Computed values

Si at the Σ5 (210)[001] symmetric tilt grain boundary of Cu (fcc), substituted for Cu, areal solute concentration 1.17 atoms/nm²; r2SCAN meta-GGA; shortest Si–Cu interatomic distance: 2.24 Å; Bader charge on the silicon solute: 0.17 e; normal expansion relative to the clean grain boundary: 0.02 Å